{"formula": "ullmannite-type IrSbSe", "sg": "P2_13", "xc": "r2SCAN+rVV10", "average volume per atom [Å^3/atom]": 19.9}